Calculated properties

r2SCAN gives amorphous GeSiTeSe (atomic ratio Ge:Si:Te:Se = 28:17:29:26) (remark: a learned potential made the glass) a static relative permittivity of 14.9.
r2SCAN gives amorphous Zn–Al–O (37 at.% Zn, 10.4 at.% Al and 52.6 at.% O) (remark: a learned potential made the glass) a static relative permittivity of 10.8.